DFT results

acetic acid adsorbed on bare Ru(10-10), coverage 1.09 per nm², intact by rev-vdW-DF2 -> shortest bond length between an C atom of the adsorbate and an Ru atom of the surface 2.13 Å
CHNC(CH3)NC adsorbed on Al/Ru-terminated RuAl(110) by rev-vdW-DF2 -> closest C(ads)–Ru(surf) contact 1.98 Å, closest C(ads)–Al(surf) contact 2.29 Å, closest N(ads)–Al(surf) contact 1.93 Å, longest carbon-nitrogen bond length in the adsorbate 1.39 Å, d(C–C) in the adsorbate 1.49 Å